Formula	Symmetry	System	Theory	Result
hafnium chromium silicide (HfCrSi)	Pnma, orthorhombic	Hf-site Y (Y_Hf), 1 in 8	r2SCAN+rVV10	DOS near EF (about ±0.4 eV) 0.522 states/eV per atom
NiGaSn	F-43m	neutral Ni vacancy, 24-atom cell	r2SCAN+rVV10	DOS near EF (about ±0.4 eV) 0.346 states/eV per atom
Ti-Ta-Mo compound TiTaMo2	P4/mmm, tetragonal	Ta-site Sc (Sc_Ta), 1 in 8	PBEsol	DOS near EF (about ±0.4 eV) 1.232 states/eV per atom
Cu4PdO8	F-43m	-	PBEsol	DOS near EF (about ±0.4 eV) 0.731 states/eV per atom; spin polarization ratio near the Fermi energy 32.05 %; elastic constant C11 112.2 GPa; elastic constant C12 126.6 GPa; elastic constant C44 27.30 GPa; maximum zone-centre vibrational frequency of the computational cell 581.6 cm⁻¹
platinum telluride (Pt2Te3)	R-3c, rhombohedral	Pt-site Pb (Pb_Pt), 1 in 12	r2SCAN+rVV10+SOC	DOS near EF (about ±0.4 eV) 0.512 states/eV per atom
niobium aluminum tin carbide (Nb4AlSnC2)	P-6m2, hexagonal	C-site Ge (Ge_C), 1 in 8	r2SCAN	DOS near EF (about ±0.4 eV) 0.464 states/eV per atom
purple plague (AuAl2)	Fm-3m, cubic	Al-site Ni (Ni_Al), 1 in 16	vdW-DF3-opt2	DOS near EF (about ±0.4 eV) 0.383 states/eV per atom
BaMg6Ag4	P-6m2	-	r2SCAN+SOC	DOS near EF (about ±0.4 eV) 0.514 states/eV per atom